## Pt2ZrSe6 [P-3m1], biaxially strained by +1.2% in the (0001) plane
rev-vdW-DF2 results
volume: 23 Å³/atom